Simulation summary

formula	symmetry	method	result
B₂F₈Sr	I4/m, no. 87	HSE06, on the structure from r2SCAN+rVV10, of the electrons alone, at long wavelengths	refractive index in HSE06 1.298; birefringence in HSE06 0.001
Br₂NZr₂	P3̄m1, no. 164	r²SCAN	width of the hyperbolic range of photon energy 0.72 eV; chroma C* 16; lightness L* 70; redness a* -6; yellowness b* 14; least plasma energy over polarisations 0.53 eV
BaClHO	P6₃mc, no. 186	r2SCAN+rVV10	hydrostatic piezoelectric coefficient 0.2 pC/N; least principal strain coefficient in a field along the polar axis -1.7 pC/N; largest piezoelectric shear coefficient 31.5 pC/N
As₄BaGa₄O₁₃	I4̄, no. 82	r²SCAN	density-of-states mass of the electrons 1.82 mₑ; electron mass in the lightest direction 1.03 mₑ; electron mass in the heaviest direction 1.34 mₑ; electrons' distance to the next band at their edge 0.83 eV; density-of-states mass of the holes 11.52 mₑ; hole mass in the lightest direction 5.81 mₑ
SrIn3	I4/mcm	r2SCAN+rVV10, from the optical spectrum	plasma energy of the free electrons 5.51 eV
TlCl	Cmmm	r2SCAN+rVV10	magnetic moment 0.0 μB/atom
Be₂La	P6/mmm, no. 191	r2SCAN+rVV10	formation energy 0.2 eV/atom
Ca₂PdPt₂	Immm, no. 71	GGA-PBEsol	resistivity at 300 K 17 μΩ cm